Crystal; Space group; System; Theory; Remark; Result
isolated slab with 4 metal-atom layers built from bulk ferroelectric Pca21 HfO2 in the (110) orientation; -; polar axis [001], no adsorbates; r²SCAN+rVV10; not checked against measurements; "specific surface energy (mean of both faces) 1.99 J/m^2; relative energy ΔE referenced to monoclinic P21/c bulk 1175.9 meV per cation; energy of the uncleaved crystal above the bulk monoclinic phase (space group P21/c) 44.8 meV per cation; unsigned vacuum potential jump ΔV_vac between opposite faces 0.00 eV"
unsupported 6-cation-layer Hf0.5Zr0.5O2 (100) slab cleaved from the antipolar Pbca phase; -; indexed on a 10.0 × 5.2 × 5.1 Å cell, Hf and Zr in alternate planes, in-plane lattice relaxed, with areas as cut, bare; r²SCAN+rVV10; not checked against measurements; "specific surface energy (mean of both faces) 2.22 J/m^2; relative energy ΔE referenced to monoclinic P21/c bulk 633.6 meV per cation; energy of the uncleaved crystal above the bulk monoclinic phase (space group P21/c) 21.6 meV per cation; unsigned vacuum potential jump ΔV_vac between opposite faces 0.00 eV"
freestanding (-101)-oriented monoclinic ZrO2 (P21/c) thin film with a thickness of 8 cation layers; -; 3 NH3 adsorbed on each surface per 35 Å² cell; r²SCAN on r²SCAN+rVV10 geometries; not checked against measurements; "specific surface energy (mean of both faces, relative to the crystal and free NH3 at 0 K) 0.29 J/m^2; E_rel w.r.t. monoclinic P21/c bulk and NH3(g) at 0 K 81.5 meV per cation; average adsorption energy E_ads per NH3 molecule, referenced to the clean slab (negative if favourable) -0.861 eV"
PtSi(102) surface; Pnma; outer planes as cut: Pt/Si/Pt/Si at depths of 0.0/0.6/0.7/1.0 Å, axes: 5.7 × 3.6 × 6.0 Å; r²SCAN+rVV10//rev-vdW-DF2; not checked against measurements; specific surface energy 1.93 J/m^2
a free-standing (001) film of 6 cation layers cut from brookite (Pbca) TiO2; -; indexed on a 9.2 × 5.4 × 5.1 Å cell, with 2 × (O replaced by NH) on each face per 50 Å² cell; PBEsol on r²SCAN+rVV10 geometries; not checked against measurements; "specific surface energy (mean of both faces, relative to the crystal and free NH3 and H2O at 0 K) 1.60 J/m^2; E_sub per O replaced by NH (referenced to the clean slab, NH3 consumed, H2O formed, negative if favored) 0.888 eV"
NiAl; Pm-3m; (5 5 -1) free surface, vicinal of (110), no reconstruction, lowest-energy step termination at mid-range μ in PBEsol, lowest CN = 7 (Al), Al step excess of +0.5 atoms per period over bulk and terrace contributions; RPBE on rescaled PBEsol geometries; not checked against measurements; specific surface energy (chemical potentials midway between the pure elements' limits) 1.55 J/m^2
HfSi; Pnma; (101) surface, outer planes as cut: Si/Si/HfSi/Hf at depths of 0.0/0.8/1.2/2.3 Å, axes: 6.9 × 3.8 × 5.2 Å; RPBE//rev-vdW-DF2; not checked against measurements; specific surface energy (at mid-range chemical potentials) 1.79 J/m^2
unsupported (110) nanosheet of 10 cation layers taken from cubic rock-salt MgO (Fm-3m); -; adsorbate-free; PBEsol in Quantum ESPRESSO on r²SCAN+rVV10 geometries; not checked against measurements; specific surface energy (mean of both faces) 2.34 J/m^2